DFT results

With r2SCAN+rVV10, we obtain for the reaction Ru(dmbd)(CO)3 → Ru(dmbd)(CO)2* + CO (Ru(dmbd)(CO)3 = tricarbonyl(2,3-dimethylbutadiene)ruthenium) on amorphous HfO2 surface with 6.7 F atoms per nm² (1.19 nm² supercell) (remark: not checked against measurements; one patch of a glass that a learned potential made; the slab has a lower form) a reaction energy (from the separated reactants to the adsorbed products) of -0.20 eV, a reaction energy (from the separated reactants to the separated products) of 0.38 eV and a desorption energy of the gaseous product of 0.58 eV.